Relaxed structures from a DFT study of interstitial H near the interface of amorphous Al2O3 on monolayer MoS2

They can include metastable forms and reference structures, such as a clean host or a free molecule. Learned potentials proposed many of the starting structures, and made any amorphous part.

A periodic cell (Al60H9Mo16O94S32, charge -1), relaxed in r2SCAN+rVV10:
211
Lattice="12.6898 0 0 0 10.9897 0 0 0 19.6064" pbc="T T T"
S 3.615 1.742 1.515
S 6.793 1.742 1.516
S 9.952 1.734 1.536
S 8.363 4.486 1.538
S 11.545 4.486 1.535
S 0.461 7.211 1.546
S 9.942 7.228 1.548
S 2.01 9.98 1.49
S 5.245 9.992 1.466
S 8.372 9.964 1.531
S 0.4 1.744 1.593
S 2.016 4.488 1.582
S 5.189 4.493 1.562
S 3.621 7.179 1.554
S 6.758 7.206 1.569
S 11.507 9.962 1.551
Mo 3.639 9.077 2.942
Mo 2.028 0.813 3.066
Mo 5.206 0.811 3.057
Mo 8.363 0.81 3.082
Mo 11.524 0.801 3.106
Mo 3.61 3.543 3.106
Mo 0.423 3.567 3.123
Mo 6.787 3.55 3.095
Mo 9.954 3.573 3.093
Mo 8.363 6.302 3.107
Mo 11.546 6.313 3.09
Mo 0.433 9.055 3.075
Mo 6.778 9.068 3.082
Mo 9.946 9.06 3.109
Mo 2.055 6.302 3.158
Mo 5.163 6.29 3.171
S 3.618 1.691 4.622
S 6.775 1.709 4.645
S 9.941 1.736 4.64
S 11.53 4.505 4.644
S 2.075 9.919 4.56
S 5.16 9.946 4.604
S 0.44 1.706 4.657
S 2.018 4.447 4.677
S 5.203 4.425 4.675
S 8.367 4.468 4.662
S 0.429 7.24 4.659
S 6.79 7.241 4.672
S 9.957 7.225 4.654
S 8.353 9.978 4.654
S 11.551 9.963 4.657
S 3.609 7.026 4.927
H 3.59 5.911 5.786
H 2.045 10.643 6.542
H 8.308 6.997 6.766
H 9.015 1.816 7.005
H 3.202 2.309 7.294
O 11.37 3.489 7.33
O 2.234 2.616 7.356
O 2.281 10.887 7.456
O 11.644 6.565 7.692
O 8.506 6.885 7.71
O 10.538 9.135 7.666
O 12.339 0.625 7.828
O 9.43 1.589 7.844
O 4.711 2.021 7.782
O 0.749 8.876 7.859
O 6.638 4.538 8.016
Al 11.21 1.993 8.132
O 3.847 4.769 8.111
Al 11.996 4.872 8.104
O 1.066 5.322 8.052
Al 1.332 1.291 8.217
Al 10.22 7.535 8.177
Al 11.995 9.855 8.207
Al 0.762 7.123 8.285
O 2.725 7.549 8.314
Al 5.244 3.586 8.399
O 4.548 9.868 8.431
Al 2.187 4.034 8.471
Al 2.514 9.354 8.451
Al 7.122 6.058 8.6
O 5.612 7.114 8.584
Al 5.153 0.587 8.681
Al 3.955 6.396 8.771
O 6.823 1.046 9.12
O 0.506 2.756 9.214
Al 8.54 1.376 9.388
Al 5.531 8.708 9.366
O 2.351 1.083 9.662
O 11.571 4.813 9.844
O 10.856 1.912 9.901
O 10.104 7.206 9.889
O 0.243 7.291 9.999
O 12.02 9.885 9.999
O 9.36 0.018 10.165
O 5.259 3.373 10.198
O 2.635 3.747 10.157
O 6.898 9.322 10.242
O 2.165 9.628 10.229
O 7.601 6.175 10.306
O 4.857 0.524 10.499
O 3.705 6.145 10.53
Al 1.625 2.372 10.647
O 8.02 2.55 10.626
Al 11.795 3.246 10.646
Al 11.532 6.384 10.74
Al 11.208 0.27 10.798
Al 3.127 0.122 10.944
Al 6.201 1.902 10.856
O 4.658 8.548 10.89
Al 0.579 8.831 10.896
Al 4 4.433 11.111
Al 8.237 10.078 11.092
Al 8.94 7.13 11.31
O 0.134 0.922 11.379
Al 3.426 7.544 11.637
Al 5.633 9.929 11.747
O 0.5 3.235 11.832
Al 6.842 5.592 11.779
O 9.179 8.816 11.849
O 7.059 0.159 11.994
Al 8.848 3.105 12.049
O 10.569 3.506 12.012
O 2.614 1.654 12.136
O 10.24 6.203 12.091
O 1.766 7.919 12.136
O 12.574 5.69 12.246
O 5.322 4.952 12.293
O 12.058 8.409 12.316
O 3.91 10.328 12.419
O 10.638 10.823 12.494
O 5.871 2.264 12.624
O 2.88 4.368 12.639
O 7.715 4.297 12.67
O 7.746 6.78 12.733
Al 0.748 1.533 12.903
Al 10.565 9.111 13.036
Al 1.01 4.421 13.091
Al 10.954 4.914 13.08
Al 0.466 7.158 13.132
O 8.824 1.791 13.194
O 6.216 9.005 13.185
O 4.019 7.12 13.316
Al 7.089 1.231 13.619
Al 3.213 2.692 13.618
Al 10.324 1.044 13.706
Al 6.089 3.802 13.693
O 1.415 0.022 13.77
Al 3.152 10.806 13.873
Al 3.399 5.582 14.013
O 12.003 1.545 14.076
O 1.483 2.843 14.134
Al 8.124 5.712 14.095
O 1.565 5.867 14.14
Al 4.925 8.379 14.172
O 12.19 4.333 14.303
O 9.648 4.775 14.301
O 4.34 3.872 14.492
O 9.467 8.637 14.465
O 3.748 1.277 14.655
O 12.099 7.136 14.666
O 6.887 2.602 14.819
O 6.571 5.239 14.796
Al 7.505 9.126 14.76
O 6.957 10.888 14.803
O 3.682 9.487 14.935
O 11.707 9.741 14.898
Al 0.276 10.92 15.093
O 9.778 0.425 15.212
Al 12.6 2.813 15.383
O 6.043 8.231 15.504
Al 0.065 5.626 15.665
O 8.48 6.553 15.708
O 3.663 5.873 15.799
Al 10.142 7.115 15.757
Al 9.92 4.329 16.031
Al 12.553 8.358 15.996
Al 10.045 9.79 16.026
O 1.175 9.59 16.133
O 0.517 1.271 16.247
O 10.814 2.803 16.228
Al 4.41 4.329 16.272
Al 4.093 1.417 16.41
O 11.018 5.655 16.395
O 8.261 9.609 16.429
O 0.685 4.098 16.479
Al 2.894 9.515 16.514
Al 7.031 2.736 16.588
Al 7.104 5.492 16.584
O 0.975 6.978 16.623
Al 7.078 0.003 16.651
Al 9.864 1.379 16.688
O 3.356 2.987 16.809
O 8.347 4.115 16.773
O 10.907 8.335 16.765
O 5.749 1.303 16.876
O 5.915 4.074 17.039
O 8.172 1.424 17.144
Al 2.656 6.609 17.107
O 3.012 0.189 17.197
Al 5.587 8.063 17.198
O 3.654 8.129 17.32
O 10.587 10.966 17.471
Al 1.98 3.802 17.621
Al 1.369 0.786 17.688
O 6.336 6.629 17.666
O 5.96 9.77 17.695
H 11.359 10.812 18.053
O 2.685 5.258 18.166
H 5.551 10.159 18.479
O 1.534 2.352 18.564
O 0.328 10.746 18.578
H 0.595 10.232 19.344
H 1.03 2.352 19.406

A periodic cell (Al60H9Mo16O94S32, charge -1), relaxed in r2SCAN+rVV10:
211
Lattice="12.6898 0 0 0 10.9897 0 0 0 19.6064" pbc="T T T"
S 0.304 7.242 1.427
S 3.525 1.729 1.521
S 6.679 1.747 1.523
S 9.848 1.732 1.515
S 1.913 4.44 1.483
S 5.093 4.505 1.548
S 8.254 4.487 1.51
S 11.438 4.472 1.485
S 3.551 7.232 1.535
S 9.828 7.243 1.493
S 8.254 9.979 1.52
S 11.407 9.978 1.517
S 0.321 1.721 1.572
S 6.655 7.228 1.557
S 1.972 9.946 1.556
S 5.094 9.957 1.552
Mo 1.89 6.311 2.927
Mo 11.439 6.322 3.019
Mo 0.312 9.031 3.04
Mo 1.94 0.817 3.08
Mo 5.105 0.824 3.082
Mo 8.265 0.821 3.075
Mo 11.429 0.808 3.084
Mo 0.332 3.574 3.072
Mo 3.5 3.567 3.075
Mo 6.685 3.576 3.089
Mo 9.854 3.578 3.058
Mo 8.279 6.314 3.068
Mo 3.555 9.011 3.15
Mo 6.698 9.069 3.103
Mo 9.846 9.065 3.075
Mo 5.086 6.332 3.156
S 0.34 1.741 4.636
S 3.515 1.735 4.626
S 6.691 1.743 4.643
S 9.853 1.751 4.62
S 8.283 4.487 4.636
S 11.44 4.52 4.587
S 1.923 4.552 4.593
S 0.374 7.202 4.574
S 9.882 7.228 4.614
S 1.892 9.947 4.595
S 11.448 9.958 4.624
S 5.087 4.456 4.66
S 6.726 7.233 4.66
S 5.125 10.001 4.666
S 8.285 9.988 4.651
S 3.675 7.312 4.914
H 4.637 7.867 5.791
H 2.021 10.629 6.566
H 8.38 6.943 6.758
H 9.057 1.802 6.998
H 3.221 2.31 7.289
O 11.411 3.49 7.322
O 2.257 2.62 7.359
O 2.31 10.888 7.46
O 11.678 6.564 7.696
O 8.549 6.872 7.71
O 10.569 9.133 7.67
O 12.371 0.622 7.828
O 9.469 1.588 7.843
O 4.743 2.022 7.78
O 0.78 8.878 7.864
O 6.675 4.539 8.015
Al 11.248 1.998 8.134
O 3.888 4.776 8.101
Al 12.031 4.87 8.105
O 1.1 5.326 8.061
Al 1.359 1.294 8.225
Al 10.256 7.533 8.183
Al 12.024 9.854 8.214
Al 0.793 7.124 8.288
O 2.763 7.558 8.318
Al 5.279 3.588 8.393
O 4.584 9.872 8.432
Al 2.235 4.047 8.459
Al 2.542 9.359 8.463
Al 7.157 6.057 8.602
O 5.65 7.119 8.584
Al 5.19 0.592 8.682
Al 3.991 6.4 8.765
O 6.861 1.049 9.12
O 0.521 2.744 9.222
Al 8.581 1.379 9.39
Al 5.565 8.711 9.37
O 2.383 1.087 9.665
O 11.602 4.808 9.846
O 10.873 1.912 9.9
O 10.137 7.205 9.894
O 0.274 7.292 10.003
O 12.05 9.885 10.005
O 2.665 3.751 10.148
O 9.391 0.014 10.168
O 5.292 3.376 10.194
O 6.93 9.322 10.249
O 2.195 9.634 10.237
O 7.633 6.176 10.309
O 4.892 0.53 10.498
O 3.742 6.145 10.525
Al 1.657 2.38 10.646
O 8.053 2.55 10.631
Al 11.825 3.238 10.647
Al 11.564 6.378 10.742
Al 11.232 0.269 10.801
Al 3.161 0.129 10.947
Al 6.235 1.906 10.855
O 4.689 8.55 10.892
Al 0.608 8.831 10.902
Al 4.032 4.433 11.108
Al 8.27 10.077 11.1
Al 8.973 7.129 11.316
O 0.151 0.927 11.382
Al 3.459 7.541 11.636
O 0.534 3.237 11.833
Al 6.873 5.59 11.781
Al 5.666 9.928 11.752
O 9.212 8.814 11.856
O 7.092 0.156 12.001
O 10.602 3.501 12.017
O 2.643 1.656 12.135
Al 8.88 3.104 12.054
O 10.272 6.198 12.094
O 1.799 7.916 12.138
O 12.605 5.689 12.25
O 5.353 4.95 12.295
O 12.092 8.411 12.323
O 3.946 10.334 12.42
O 10.664 10.823 12.499
O 5.902 2.264 12.624
O 2.912 4.365 12.637
O 7.746 4.296 12.673
O 7.778 6.778 12.736
Al 0.777 1.535 12.903
Al 10.598 9.111 13.046
Al 1.042 4.42 13.094
Al 10.987 4.911 13.084
Al 0.499 7.156 13.135
O 8.854 1.791 13.2
O 6.247 9.002 13.19
O 4.052 7.117 13.314
Al 7.118 1.23 13.622
Al 3.243 2.69 13.619
Al 10.353 1.044 13.711
Al 6.118 3.8 13.696
O 1.445 0.021 13.766
Al 3.182 10.803 13.873
Al 3.433 5.578 14.012
O 12.034 1.542 14.081
O 1.514 2.842 14.136
Al 8.155 5.708 14.098
O 1.599 5.865 14.142
Al 4.956 8.374 14.175
O 12.222 4.331 14.308
O 9.679 4.772 14.305
O 4.368 3.87 14.497
O 9.495 8.634 14.472
O 3.778 1.274 14.656
O 12.132 7.133 14.669
O 6.913 2.599 14.823
O 6.601 5.237 14.797
Al 7.534 9.124 14.764
O 6.988 10.887 14.808
O 3.71 9.482 14.933
O 11.734 9.737 14.895
Al 0.303 10.918 15.088
O 9.808 0.423 15.217
Al 12.631 2.809 15.388
O 6.072 8.229 15.509
Al 0.095 5.622 15.67
O 8.509 6.548 15.712
O 3.698 5.876 15.796
Al 10.17 7.113 15.763
Al 9.949 4.327 16.035
Al 12.582 8.354 15.998
Al 10.073 9.787 16.029
O 1.203 9.586 16.128
O 10.844 2.8 16.233
O 0.544 1.262 16.25
Al 4.432 4.328 16.281
Al 4.121 1.413 16.41
O 11.047 5.653 16.399
O 8.289 9.607 16.436
O 0.716 4.094 16.486
Al 2.922 9.51 16.511
Al 7.058 2.734 16.591
Al 7.132 5.489 16.586
O 1.006 6.974 16.628
Al 7.107 0.001 16.656
Al 9.893 1.377 16.693
O 3.382 2.979 16.814
O 8.374 4.112 16.776
O 10.938 8.334 16.768
O 5.776 1.298 16.881
O 5.941 4.071 17.04
O 8.2 1.422 17.148
Al 2.689 6.606 17.104
O 3.042 0.181 17.197
Al 5.617 8.06 17.204
O 3.684 8.127 17.32
O 10.618 10.963 17.474
Al 2.008 3.794 17.631
Al 1.396 0.771 17.689
O 6.367 6.626 17.67
O 5.991 9.768 17.705
H 11.382 10.801 18.063
O 2.734 5.25 18.157
H 5.534 10.174 18.452
O 1.553 2.338 18.564
O 0.372 10.717 18.583
H 1.039 2.345 19.399
H 0.641 10.209 19.352

A periodic cell (Al60H9Mo16O94S32, net moment 1 μB), relaxed in r2SCAN+rVV10:
211
Lattice="12.6898 0 0 0 10.9897 0 0 0 19.6064" pbc="T T T"
S 3.634 1.601 1.512
S 6.811 1.599 1.514
S 9.972 1.59 1.525
S 5.215 4.348 1.541
S 8.386 4.343 1.524
S 11.565 4.343 1.519
S 0.473 7.075 1.528
S 9.963 7.089 1.529
S 2.039 9.838 1.499
S 5.246 9.845 1.49
S 8.386 9.824 1.527
S 11.531 9.824 1.539
S 0.423 1.608 1.585
S 2.036 4.348 1.562
S 3.642 7.065 1.569
S 6.789 7.071 1.554
Mo 3.649 8.952 3.007
Mo 2.044 0.682 3.066
Mo 5.224 0.679 3.065
Mo 8.384 0.671 3.078
Mo 11.546 0.665 3.095
Mo 0.445 3.435 3.114
Mo 3.631 3.414 3.093
Mo 6.808 3.416 3.086
Mo 9.976 3.43 3.08
Mo 5.217 6.146 3.138
Mo 2.046 6.161 3.124
Mo 8.388 6.163 3.093
Mo 11.562 6.175 3.074
Mo 0.446 8.908 3.072
Mo 6.805 8.914 3.09
Mo 9.966 8.918 3.097
S 0.454 1.581 4.649
S 3.634 1.571 4.624
S 6.801 1.58 4.639
S 9.967 1.596 4.634
S 11.546 4.366 4.63
S 0.442 7.095 4.647
S 9.98 7.085 4.642
S 2.053 9.81 4.578
S 5.207 9.833 4.621
S 11.563 9.825 4.649
S 2.036 4.322 4.66
S 5.229 4.294 4.66
S 8.394 4.329 4.65
S 6.817 7.091 4.662
S 8.384 9.838 4.652
S 3.63 6.952 4.825
H 3.616 5.949 5.79
H 1.968 10.647 6.558
H 8.316 6.999 6.769
H 9.037 2.04 7.077
H 3.212 2.344 7.297
O 2.239 2.648 7.338
O 11.356 3.536 7.332
O 2.276 10.917 7.437
O 10.536 9.171 7.648
O 11.636 6.607 7.684
O 8.505 6.914 7.715
O 12.339 0.662 7.822
O 4.706 2.058 7.767
O 0.745 8.915 7.844
O 9.441 1.667 7.866
O 6.625 4.581 7.997
O 1.059 5.361 8.038
O 3.832 4.811 8.091
Al 11.987 4.918 8.11
Al 1.337 1.326 8.208
Al 11.239 2.048 8.168
Al 10.216 7.578 8.184
Al 11.989 9.893 8.207
Al 0.758 7.164 8.284
O 2.724 7.586 8.291
Al 5.234 3.625 8.395
O 4.539 9.906 8.427
Al 2.168 4.061 8.469
Al 2.517 9.392 8.453
Al 7.113 6.093 8.607
O 5.603 7.151 8.582
Al 5.144 0.629 8.684
Al 3.945 6.432 8.778
O 6.814 1.093 9.114
O 0.505 2.794 9.187
Al 8.527 1.42 9.391
Al 5.525 8.746 9.369
O 2.355 1.119 9.65
O 11.566 4.865 9.847
O 10.883 1.953 9.933
O 10.099 7.254 9.893
O 0.242 7.333 9.994
O 12.015 9.921 9.994
O 9.359 0.066 10.159
O 5.247 3.411 10.19
O 2.622 3.778 10.153
O 6.893 9.364 10.238
O 2.163 9.664 10.223
O 7.594 6.212 10.309
O 4.851 0.564 10.498
O 3.689 6.18 10.529
Al 1.607 2.396 10.642
O 8.011 2.594 10.63
Al 11.771 3.315 10.672
Al 11.527 6.439 10.75
Al 11.221 0.309 10.805
Al 3.12 0.161 10.946
Al 6.192 1.943 10.858
O 4.654 8.581 10.892
Al 0.578 8.873 10.897
Al 3.986 4.468 11.112
Al 8.234 10.124 11.086
Al 8.93 7.174 11.315
O 0.168 0.931 11.379
Al 3.421 7.579 11.643
Al 5.629 9.967 11.75
O 0.486 3.264 11.828
Al 6.833 5.633 11.784
O 9.168 8.861 11.849
O 7.053 0.2 11.991
O 10.551 3.563 12.023
O 2.611 1.691 12.135
Al 8.835 3.147 12.057
O 10.235 6.257 12.098
O 1.761 7.961 12.138
O 12.568 5.728 12.245
O 5.313 4.988 12.288
O 12.05 8.442 12.306
O 3.905 10.365 12.42
O 10.642 10.862 12.494
O 5.864 2.304 12.625
O 2.869 4.405 12.639
O 7.705 4.339 12.68
O 7.736 6.822 12.737
Al 0.753 1.56 12.908
Al 10.557 9.146 13.03
Al 1 4.455 13.089
Al 10.943 4.969 13.091
Al 0.461 7.196 13.131
O 8.82 1.829 13.197
O 6.209 9.044 13.189
O 4.011 7.152 13.322
Al 7.082 1.27 13.619
Al 3.208 2.728 13.614
Al 10.319 1.08 13.707
Al 6.084 3.842 13.691
O 1.416 0.056 13.789
Al 3.153 10.843 13.877
Al 3.383 5.617 14.02
O 12.002 1.577 14.078
O 1.477 2.879 14.131
Al 8.11 5.758 14.105
O 1.555 5.904 14.143
Al 4.918 8.413 14.173
O 12.181 4.372 14.303
O 9.639 4.83 14.311
O 4.335 3.909 14.486
O 9.465 8.676 14.468
O 3.745 1.316 14.66
O 12.092 7.176 14.663
O 6.879 2.642 14.822
O 6.557 5.279 14.807
Al 7.498 9.163 14.76
O 6.953 10.927 14.803
O 3.668 9.516 14.938
O 11.711 9.776 14.902
Al 0.263 10.971 15.1
O 9.778 0.46 15.214
Al 12.595 2.856 15.382
O 6.037 8.261 15.505
Al 0.062 5.669 15.662
O 8.467 6.601 15.718
O 3.645 5.894 15.818
Al 10.134 7.154 15.76
Al 9.918 4.372 16.035
Al 12.544 8.402 15.991
Al 10.038 9.826 16.025
O 10.81 2.844 16.226
O 1.155 9.651 16.191
O 0.508 1.318 16.256
Al 4.428 4.359 16.254
Al 4.09 1.461 16.413
O 11.016 5.698 16.4
O 8.254 9.648 16.432
O 0.684 4.141 16.475
Al 2.887 9.55 16.515
Al 7.076 0.046 16.647
Al 7.032 2.78 16.59
Al 7.103 5.538 16.596
O 0.971 7.028 16.619
Al 9.861 1.421 16.684
O 3.361 3.037 16.82
O 8.346 4.159 16.781
O 10.903 8.376 16.77
O 5.746 1.343 16.885
O 8.171 1.466 17.145
O 5.917 4.115 17.053
Al 2.643 6.643 17.119
O 3.017 0.225 17.208
Al 5.582 8.102 17.197
O 3.647 8.166 17.331
O 10.584 0.02 17.477
Al 1.975 3.848 17.619
Al 1.367 0.811 17.683
O 6.334 6.675 17.685
O 5.955 9.815 17.69
H 11.355 10.867 18.059
O 2.627 5.314 18.212
H 5.454 10.249 18.389
O 1.532 2.386 18.56
O 0.338 10.84 18.671
H 0.594 10.036 19.124
H 1.018 2.387 19.388

A periodic cell (Al60H9Mo16O94S32, charge +1), relaxed in r2SCAN+rVV10:
211
Lattice="12.6898 0 0 0 10.9897 0 0 0 19.6064" pbc="T T T"
S 3.481 1.674 1.529
S 6.64 1.668 1.522
S 9.806 1.661 1.514
S 1.872 4.406 1.549
S 5.057 4.415 1.538
S 8.217 4.41 1.519
S 11.402 4.407 1.508
S 0.299 7.148 1.495
S 6.632 7.148 1.54
S 9.797 7.161 1.509
S 1.911 9.904 1.53
S 5.058 9.906 1.534
S 8.214 9.899 1.521
S 11.374 9.903 1.513
S 0.272 1.68 1.573
S 3.481 7.149 1.583
Mo 8.223 0.744 3.075
Mo 11.386 0.739 3.08
Mo 1.884 0.758 3.076
Mo 5.064 0.752 3.088
Mo 0.284 3.508 3.111
Mo 3.469 3.499 3.1
Mo 6.643 3.49 3.093
Mo 9.813 3.5 3.07
Mo 1.844 6.226 3.094
Mo 5.089 6.214 3.126
Mo 8.229 6.238 3.082
Mo 11.394 6.246 3.054
Mo 0.282 8.984 3.051
Mo 3.48 9.02 3.107
Mo 6.642 8.987 3.096
Mo 9.806 8.99 3.078
S 0.284 1.662 4.646
S 3.473 1.657 4.635
S 6.652 1.659 4.648
S 9.809 1.668 4.626
S 8.239 4.404 4.644
S 11.378 4.44 4.624
S 0.263 7.167 4.628
S 3.448 7.157 4.601
S 9.823 7.16 4.624
S 1.844 9.906 4.595
S 8.234 9.909 4.647
S 11.398 9.899 4.63
S 1.87 4.406 4.665
S 5.067 4.377 4.672
S 6.671 7.158 4.664
S 5.071 9.927 4.661
H 3.342 7.215 5.977
H 1.963 10.576 6.577
H 8.411 6.904 6.766
H 9.199 2.167 7.157
H 3.297 2.31 7.291
O 2.318 2.609 7.315
O 11.426 3.507 7.311
O 2.36 10.866 7.412
O 10.61 9.132 7.627
O 11.688 6.573 7.675
O 8.572 6.86 7.719
O 12.426 0.618 7.809
O 4.772 2.01 7.75
O 0.817 8.874 7.83
O 9.558 1.676 7.902
O 6.683 4.537 7.99
O 1.116 5.33 8.029
O 3.89 4.762 8.09
Al 12.043 4.884 8.109
Al 1.427 1.279 8.186
Al 11.389 2.044 8.221
O 2.832 7.546 8.159
Al 10.272 7.55 8.189
Al 12.056 9.859 8.203
Al 0.79 7.126 8.268
Al 5.291 3.579 8.393
Al 2.605 9.351 8.441
O 4.614 9.86 8.422
Al 2.22 4.017 8.459
Al 7.176 6.044 8.614
O 5.671 7.107 8.581
Al 5.215 0.587 8.684
Al 4.012 6.384 8.761
O 6.881 1.062 9.109
O 0.559 2.738 9.128
Al 8.593 1.396 9.389
Al 5.599 8.702 9.376
O 2.419 1.073 9.639
O 11.614 4.843 9.845
O 10.155 7.239 9.897
O 10.985 1.926 9.981
O 0.308 7.301 9.981
O 12.081 9.884 9.986
O 2.647 3.729 10.148
O 9.429 0.044 10.159
O 5.286 3.366 10.184
O 6.964 9.329 10.241
O 2.244 9.603 10.203
O 7.654 6.176 10.314
O 4.913 0.521 10.493
O 3.712 6.153 10.505
Al 1.628 2.335 10.628
O 8.065 2.565 10.633
Al 11.776 3.327 10.726
Al 11.301 0.272 10.815
Al 11.582 6.428 10.758
Al 3.182 0.125 10.944
Al 6.246 1.909 10.86
O 4.725 8.535 10.896
Al 0.644 8.84 10.892
Al 4.017 4.43 11.099
Al 8.3 10.104 11.087
Al 8.978 7.155 11.322
O 0.276 0.858 11.378
Al 3.476 7.546 11.641
O 0.516 3.217 11.82
Al 6.877 5.61 11.787
Al 5.69 9.929 11.756
O 9.224 8.84 11.861
O 7.107 0.168 11.995
O 10.572 3.563 12.05
O 2.665 1.654 12.133
Al 8.864 3.122 12.073
O 10.288 6.247 12.103
O 1.815 7.933 12.135
O 12.617 5.693 12.237
O 5.351 4.959 12.268
O 12.102 8.4 12.289
O 3.957 10.324 12.419
O 10.71 10.831 12.496
O 5.914 2.273 12.624
O 2.908 4.373 12.629
O 7.739 4.316 12.694
O 7.778 6.799 12.741
Al 0.816 1.515 12.912
Al 10.619 9.111 13.04
Al 1.042 4.417 13.081
Al 10.979 4.967 13.111
Al 0.517 7.161 13.125
O 8.865 1.798 13.207
O 6.254 9.013 13.204
O 4.057 7.115 13.323
Al 7.125 1.24 13.625
Al 3.255 2.695 13.605
Al 10.366 1.047 13.705
Al 6.126 3.814 13.688
O 1.469 0.02 13.811
Al 3.205 10.811 13.877
Al 3.423 5.583 14.019
O 12.052 1.542 14.074
O 1.522 2.848 14.124
Al 8.138 5.745 14.119
O 1.599 5.868 14.138
Al 4.957 8.377 14.181
O 12.221 4.346 14.3
O 9.674 4.833 14.325
O 4.377 3.881 14.478
O 9.517 8.64 14.481
O 3.795 1.287 14.659
O 12.145 7.147 14.653
O 6.916 2.616 14.826
O 6.586 5.255 14.816
Al 7.533 9.134 14.766
O 6.997 10.9 14.811
O 3.695 9.476 14.942
O 11.766 9.738 14.887
Al 0.295 10.954 15.102
O 9.832 0.425 15.215
Al 12.636 2.833 15.377
O 6.072 8.232 15.516
Al 0.106 5.644 15.657
O 8.491 6.584 15.738
O 3.68 5.856 15.826
Al 10.16 7.134 15.772
Al 9.957 4.354 16.042
Al 12.586 8.372 15.977
Al 10.077 9.796 16.029
O 10.848 2.823 16.218
Al 4.478 4.326 16.243
O 0.543 1.297 16.259
O 1.171 9.646 16.259
Al 4.132 1.434 16.411
O 11.057 5.682 16.403
O 8.296 9.62 16.441
O 0.724 4.116 16.472
Al 2.92 9.52 16.521
Al 7.074 2.755 16.593
Al 7.138 5.516 16.609
O 1.018 7.008 16.612
Al 7.119 0.019 16.653
Al 9.899 1.402 16.675
O 3.406 3.011 16.823
O 8.386 4.137 16.79
O 10.952 8.355 16.774
O 5.785 1.313 16.895
O 8.212 1.441 17.146
O 5.957 4.088 17.064
Al 2.684 6.61 17.125
O 3.062 0.197 17.211
Al 5.62 8.078 17.208
O 3.683 8.139 17.343
O 10.626 0.009 17.483
Al 2.015 3.818 17.613
Al 1.401 0.768 17.677
O 6.369 6.65 17.707
O 6.001 9.79 17.709
H 11.384 10.896 18.083
O 2.643 5.288 18.232
H 5.426 10.262 18.322
O 1.562 2.352 18.56
H 0.472 9.88 18.781
O 0.416 10.837 18.765
H 0.984 2.379 19.342
